First-principles data

compound	space group	experiment	theory	remark	formation energy per atom [eV/atom]
As₂Ga₃Sb	P3m1	-	vdW-DF-cx	doubtful: it includes the strain energy of another functional's geometry	-0.23
N₃NbTa₂	P3	-	GGA-PBEsol	-	-1.37
hafnium oxide (HfO₂)	I4₁/amd	HfO2 (phase not stated): formation enthalpy -1118 kJ/mol (298 K)	SevenNet-l3i5+D3(BJ) (machine-learned potential)	-	-3.20
Sr3CuFe2O6	P4/mmm	-	r2SCAN+rVV10	-	-2.18
LaScTa2O8	I-4	-	WC	doubtful: it includes the strain energy of another functional's geometry	-3.17
ordered Zr₀.₈Hf₀.₂O₂	Immm	-	LDA	doubtful: it includes the strain energy of another functional's geometry	-3.93
CdF₇NaNi₂	Imma	-	PBE+U	-	-2.52
In2GaAlAs4	P3m1	-	PET-OMat-S (machine-learned potential)	-	-0.29
Al2O3	R3m	Al2O3 (corundum, R-3c): formation enthalpy -1675.7 kJ/mol (single crystal, 298.15 K, combustion calorimetry)	revPBE	doubtful: it includes the strain energy of another functional's geometry	-2.75
CSiTiW	R3m	-	PET-OMAD-S (machine-learned potential)	-	-0.46
ReS₂Te₂W	P6̄m2	-	GGA-PBE	doubtful: it includes the strain energy of another functional's geometry	-0.18
VTaSi2	Pmmm	-	SCAN	-	-0.23